DFT results

NbVMo2B4 (Amm2), carbon dopant on a boron site (site 1 of 3), 1 out of 12 by PBEsol => mean density of states in a window of roughly ±0.4 eV centred on EF 0.424 states/eV per atom
RhPt2Al4 (R-3m), (0001) surface, 13.7 Å slab by HSE06 => mean density of states in a window of roughly ±0.2 eV centred on EF 0.107 states/eV per atom
MgLa3Y2 (P4/mmm), (101) surface, 10.6 Å slab by LDA (remark: doubtful: it includes the strain energy of another functional's geometry) => surface formation energy 1.03 J m-2
ZrTiAg (P4/nmm), (101) surface, 9.7 Å slab by r2SCAN+D3(BJ)-ATM => work function 3.76 eV
In3P2Sb (P2_1), germanium dopant on an antimony site, 1 out of 4 by PBEsol (remark: doubtful) => substitutional energy 0.50 eV
ScZrTiNbC4 (Imma) by PBEsol+DMFT => maximum dynamically screened moment of a d shell in the paramagnetic state 0.000 μ_B, largest instantaneous d-shell magnetic moment 1.640 μ_B, mass enhancement factor 1.022
LaCu2P2 (P-3m1) by r2SCAN => lattice parameter a 3.976 Å, unit cell dimension c 6.727 Å, crystallographic density Dx 5.913 g/cc, mean nearest-neighbor separation 2.469 Å, minimum nearest-neighbour distance 2.343 Å
HfSiSe4 (I4_1/a) by PBEsol => formation energy -0.68 eV atom⁻¹
Ag8Al3 (C2/m), (100) surface, 8.8 Å slab by EAM (force field) => surface formation energy 1.08 J m-2
Nb8V (I4/mmm) by HSE06 => formation energy 0.03 eV atom⁻¹
Zr6RuIn (R-3), (10-10) surface, 7.0 Å film by r2SCAN => surface formation energy 1.69 J m-2
Sb4Se3 (R-3m), neutral vacant selenium site (3-fold site), 28-atom simulation cell by PBE0 (remark: doubtful) => calculated maximum bandgap in the neighbourhood of the Fermi energy 0.713 eV, calculated gap between the highest occupied and lowest unoccupied levels 0.713 eV
K2CdSiTe4 (I-42m) by PBEsol (remark: doubtful) => total (electronic + ionic) dielectric constant 10.7
Sn4GeTe5 (I4), (110) surface, 13.9 Å film by PBEsol => calculated Eg 0.63 eV
WMo3P6SbAs (Cm) by r2SCAN => crystallographic density Dx 7.457 g/cc, mean nearest-neighbor separation 2.345 Å, lattice parameter a 11.51 Å, lattice parameter b 3.206 Å, unit cell dimension c 10.31 Å, angle between the a and c axes of the conventional cell 91.41 degrees
VWMoRu (F-43m), (110) surface, 4.3 Å film by r2SCAN+SOC => surface formation energy 2.77 J m-2
stannite-type copper zinc tin sulfide by ωB97X => calculated maximum bandgap in the neighbourhood of the Fermi energy 5.839 eV, calculated gap between the highest occupied and lowest unoccupied levels 5.839 eV
ZrCo4Pd (F-43m), neutral carbon interstitial defect, 24-atom simulation cell by HSE06 => mean density of states in a window of roughly ±0.4 eV centred on EF 0.312 states/eV per atom, degree of spin polarisation around EF 8.02 %, M_tot per cell 30.01 μ_B, largest on-site spin moment 2.180 μ_B
PtPdNi2 (R-3m), (11-20) surface, 5.3 Å slab by r2SCAN => magnetic moment per atom 0.57 μ_B/atom
B2 ScCo, (110) surface, 8.7 Å slab by r2SCAN+rVV10 (remark: doubtful) => magnetic moment per atom 0.24 μ_B/atom
Zn2TaN3 (Cmc2_1), (100) surface, 14.6 Å slab by r2SCAN => electron affinity χ 3.20 eV
CsK2HSe2O8 (Cm) by PBEsol => relative permittivity εr (electronic contribution, averaged over directions) 2.566, static refractive index n(0) averaged over directions 1.602
CrCo5Ga4 (P4/mmm), (101) surface, 8.3 Å film by HSE06 => mean density of states in a window of roughly ±0.2 eV centred on EF 0.269 states/eV per atom, degree of spin polarisation around EF 13.43 %, largest on-site spin moment 2.698 μ_B
La9In3C2 (P-3m1), neutral vacant indium site (site 2 of 2), 28-atom supercell, elemental reference states by SevenNet-0 (machine-learned potential) => ΔEf 1.37 eV
CsHg2TlTe2Se2 (C2) by mTASK => median of the optical transition energies 4.842 eV
AuAsTe (Cm) by r2SCAN (remark: doubtful: it includes the strain energy of another functional's geometry) => formation energy -0.01 eV atom⁻¹
MnCr2TeO8 (Cmmm), (100) surface, 9.5 Å slab by PBEsol (remark: not the ground state) => surface formation energy 0.56 J m-2
Ba2LaRuO6 (R-3), neutral cobalt interstitial defect, 30-atom simulation cell by HSE06 (remark: not the ground state) => calculated maximum bandgap in the neighbourhood of the Fermi energy 1.279 eV, calculated gap between the highest occupied and lowest unoccupied levels 0.000 eV, M_tot per cell 8 μ_B, largest on-site spin moment 1.609 μ_B
Fe2AlB2 (P4/mbm) by PBEsol+DMFT => maximum dynamically screened moment of a d shell in the paramagnetic state 0.733 μ_B, largest instantaneous d-shell magnetic moment 1.771 μ_B, mass enhancement factor 2.408
W2MoSiC4 (P3m1), neutral silicon-on-molybdenum antisite, 32-atom simulation cell by r2SCAN => average outward movement of the atoms coordinating the defect site -0.219 Å, displacement d_max of the most displaced host atom 0.239 Å
Zr3TaWC5 (Cm), neutral Ta-on-Zr antisite (site 3 of 3), 30-atom cell, from the pure elements by PBEsol => ΔEf 0.38 eV
Au4AgCu2Sn5 (P3m1), neutral vacant copper site (next to 3 Ag, 2 Au and 3 Sn), 36-atom simulation cell by PBEsol => mean density of states in a window of roughly ±0.4 eV centred on EF 0.392 states/eV per atom